First-principles data

## monoclinic CsAuO2 (C2/m, no. 12)
r2SCAN results
remark: doubtful: two programs disagree under PBEsol
conduction-band effective mass: 1.55 m_e